InGaZnO4 (amorphous), H atom (nearest O at 0.974 and 2.12 Å; its O has Zn at 2.06 Å (which has 4 O), Zn at 2.08 Å (5 O), In at 2.23 Å (7 O)) at an O vacancy holding two H (charge +1; as one H on metal and a hydroxyl; the missing O was bonded to 1 In and 2 Ga; nearest metals Ga at 2.0 Å, Ga at 2.2 Å, In at 2.3 Å, Zn at 2.9 Å and Zn at 3.0 Å); HSE06 on r²SCAN geometries (remark: a learned potential made the glass; it may ionize in a larger cell; this form is never the stable one in HSE06); atomic s spin population ρ_s in the PAW sphere: -0.002 electrons